Within r2SCANh, Mo₄ZrHfO₁₆ in C2 is found to have a calculated smallest direct gap of 4.170 eV and a median of the optical transition energies of 8.008 eV.
Ag₄HfSc₃ in P4/mmm was studied in r2SCAN, where its calculated energy band gap equals 0.00 eV.
Within LDA, Mn2Zr2CSn2 in I4/mmm (remark: doubtful) is found to have a V/N of 15.6 A^3/atom.
SnSO₃ in P2₁/m (in the PbSO₃ lattice) was studied in LDA (remark: doubtful), where its CBM effective mass equals 0.73 m₀.
hcp Cu in P63/mmc was studied in GFN1-xTB (tight binding) (remark: without LO-TO splitting), where its highest Γ-point phonon frequency equals 149 cm-1.
Within r2SCAN, Al₂CuPt₂MnTi₂ in P4̄m2 is found to have a DOS within ~0.2 eV of EF of 0.276 states/eV per atom, a polycrystalline shear modulus in the Voigt-Reuss-Hill approximation of 85.79 GPa, an isotropic Young's modulus in the Voigt–Reuss–Hill (VRH) scheme of 224.2 GPa, an elastic stiffness c11 of 330.8 GPa, an elastic stiffness c12 of 92.14 GPa and an elastic stiffness c13 of 158.5 GPa.
L12 Pd₃V was studied in TPSS, where its DOS within ~0.2 eV of EF equals 1.091 states/eV per atom, its spin polarisation of the electronic states near the Fermi level equals 85.76 % and its maximum atom-resolved spin moment equals 1.366 μB.
Ir₂Pd₃RuSi₃ in Ima2 was studied in TM (remark: doubtful: it includes the strain energy of another functional's geometry), where its ΔEf equals -0.54 eV per atom.
Zr₃SSe₃Te₂ in P3m1 (-1.2% (0001) biaxial strain) was studied in r2SCAN+D3(BJ), where its V/N equals 26.3 A^3/atom.
Zr₂SnSrO₆ in R3 was studied in r2SCAN (remark: doubtful: two programs disagree under PBEsol), where its ΔEf equals -3.11 eV per atom.
Within r2SCAN+rVV10, PtNb₃Ta₂ in Cmmm is found to have a V/N of 17.3 A^3/atom.
Cu₂YLaSi₂ in P3̄m1 was studied in BEEF-vdW, where its calculated energy band gap equals 0.00 eV.
A sheet of CdBr2 (+1% uniaxial strain in its plane, at right angles to a shortest lattice vector) was studied in BLYP, where its frequency of the lowest Γ-point optical mode (negative values denote imaginary frequencies) equals 61.31 cm-1.
VTiTa₂C₃ in Cm was studied in PBEsol, where its DOS within ~0.2 eV of EF equals 0.444 states/eV per atom.
GeCSn₆ in Cmm2 was studied in r2SCAN, where its ΔEf equals 0.50 eV per atom.
Within EAM (force field), Ni₂Fe in P3̄m1 (remark: without LO-TO splitting) is found to have a highest Γ-point phonon frequency of 267 cm-1.